Simulation summary

r²SCAN run on niobium rhodium boride Nb2Rh6B (I4/mmm) finished: calculated band gap = 0.0 eV
GGA-PBE run on YHS (P6_3/mmc) finished: calculated band gap = 2.0 eV
HSEsol run on potassium silver antimonide K2AgSb (Cmcm) finished: calculated band gap = 1.6 eV
HSE run on YSiF (Cmcm) finished: calculated band gap = 0.0 eV
r²SCAN run on chromium aluminum boride Cr3AlB2 (Pmm2), no spin finished: calculated band gap = 0.0 eV
HSE run on Hg3Se2Cl2 (I2_13) finished: calculated band gap = 2.9 eV [experiment: band gap 3.2 eV]
HSE run on ThGeO4 (I41/a) finished: calculated band gap = 6.0 eV
HSE run on rubidium platinum telluride Rb2PtTe (Cmcm) finished: calculated band gap = 2.1 eV